compound	space group	case	method	result
ScRh2In	P4/mmm, No. 123	-	r2SCAN meta-GGA	width of hyperbolic range 0.00 eV; mean interband ε2 from 800 to 2500 nm 40
LaYMg6	P-6m2	-	r2SCAN meta-GGA	volume 26.2 Å³/atom
LaPdAgSn2	P4/nmm, No. 129	-	r2SCAN meta-GGA	absorption of a small sphere in water (400 to 700 nm) 20 μm²/μm³; absorption of a small sphere in water (700 to 1350 nm) 7.8 μm²/μm³
C8H14N4O	P-1	-	r2SCAN with spin–orbit coupling	valence spin splitting 0.00 meV; valence spin splitting coefficient α 0.00 eV Å; conduction spin splitting 0.00 meV; conduction spin splitting coefficient α 0.00 eV Å
Ba3Pd4In4	I-43m, No. 217	-	r2SCAN meta-GGA	electrons per atom (filled shells, Ba 5p) 5.9; band centre from the Fermi level (filled shells, Ba 5p) -14.08 eV; electrons per atom (filled shells, Pd 4d) 9.4; band centre from the Fermi level (filled shells, Pd 4d) -2.95 eV; electrons per atom (filled shells, In 5s) 1.5; band centre from the Fermi level (filled shells, In 5s) -5.46 eV
Pt6AuIn	P4/mmm, No. 123	-	r2SCAN meta-GGA	unscreened plasma energy of free electrons 5.74 eV; least unscreened plasma energy over polarisations 5.61 eV; lowest plasmon 23.83 eV; plasmonic quality −ε1/ε2 at 633 nm 0.44; sunlight absorbed by an opaque piece 29 %; daylight through a 10 nm film 21 %
La6RuAu2O	P21/c, No. 14	ruthenium-99 Mössbauer spectra	r2SCAN meta-GGA	isomer shift against Ru metal (Ru) 0.56 mm/s; quadrupole coupling (Ru) -0.12 mm/s; field gradient Vzz (Ru) -1.52 ×10²¹ V/m²; field gradient's asymmetry (Ru) 0.85
Ba2SnS3F2	Pnma, No. 62	-	r2SCAN shifted to the HSE06 gap	refractive index at long wavelengths 2.07; electronic permittivity 4.28; refractive index at 589 nm 2.15; birefringence at long wavelengths 0.121; birefringence at 589 nm 0.140; Abbe number 18
TiNb2O6	C2, No. 5	-	HSE06 hybrid DFT	theoretical band gap 0.00 eV
Zr2CoAl3	P63/mmc	-	r2SCAN meta-GGA	magnetisation 0.30 T; spin polarisation at Fermi level -7 %
Tl2PtRh2Se6	C2/m, No. 12	-	r2SCAN+rVV10	mean Bader charge (Tl) 0.59 e; mean Bader charge (Pt) 0.18 e; mean Bader charge (Rh) 0.35 e; mean Bader charge (Se) -0.34 e
Yb5Ag3	I4/mcm, No. 140	-	r2SCAN meta-GGA	states at the Fermi level per eV per atom of its element (Yb 5d) 0.66; states at the Fermi level per eV per atom of its element (Yb 4f) 0.65; states at the Fermi level per eV per atom of its element (Ag 4d) 0.040